According to EAM (force field), Ag2AlCo (space group P3m1, trigonal) has a lowest optical-branch frequency at the BZ center (negative for an imaginary mode) of 54.55 cm⁻¹. According to LDA, GaIn3Se2Te2 (space group P3m1, trigonal) (remark: doubtful: it includes the strain energy of another functional's geometry) has an E_f of -0.36 eV/atom. At the PBE level, thortveitite-type As2Mg2O7 shows an E_f of -1.79 eV/atom. At the r2SCAN level, a sheet of Mo2S3Se (-1.2% biaxial strain in its plane) (remark: doubtful) shows an ionization energy of 6.14 eV.